r2SCAN predicts that an O vacancy near the interface of amorphous ZrO2 on amorphous Al2O3 (0.1 Å into the amorphous Al2O3 from interface 1) (remark: one site in one model; shallow levels aren't counted; includes a wider rearrangement of the stack; a lower structure may be missing) has a stable charge with the Fermi level at the VBM of amorphous ZrO2 of 2 e.

r2SCAN predicts that an O vacancy near the interface of amorphous ZrO2 on amorphous SiO2 (0.6 Å into the amorphous ZrO2 from interface 2, at a site bonded to 1 Si + 2 Zr) (remark: one site in one model; shallow levels aren't counted; the defect moves or rebonds away from this site; includes a wider rearrangement of the stack; a lower structure may be missing) has a stable charge with the Fermi level at the VBM of amorphous ZrO2 of 2 e and a stable charge with the Fermi level at the CBM of amorphous ZrO2 of -1 e.